r2SCAN gives a near-interface Ga dangling bond (three N neighbours) with an extra S, SiO2 on polar-face GaN (0.7 Å from the SiO2/Ga-face GaN(0001) interface (interface 1), on the GaN side) (remark: one site in one model; the site was built around H, so may be tight; a lower structure may be missing; the passivant also bonds to other atoms; not checked against measurements) an energy released on binding a free S atom, with the defect in charge state +1 both before and after of 2.86 eV, an energy released on binding a free S atom, with the defect in charge state 0 both before and after of 3.70 eV, an energy released on binding a free S atom, with the defect in charge state -1 both before and after of 5.64 eV, an E_bind(S) (relative to the isolated atom, ε_F at the VBM of GaN, positive if exothermic) of 2.86 eV, an energy cost of removing the bound S as a free atom with E_F at mid-gap of GaN of 2.86 eV and a binding energy relative to an isolated S atom with the Fermi level at the conduction band minimum of GaN (positive = bound) of 4.94 eV.
HSE06 gives O-deficient site (V_O) with added S close to the a-ZrO2/a-Al2O3 interface (0.1 Å into the a-Al2O3 from interface 1) (remark: one site in one model; not checked against measurements) an energy released on binding a free S atom, with the defect in charge state +1 both before and after of 3.43 eV, an energy released on binding a free S atom, with the defect in charge state 0 both before and after of 5.06 eV and a binding energy of S relative to a free S atom (positive if bound), Fermi level at the CBM of amorphous ZrO2 of 4.66 eV.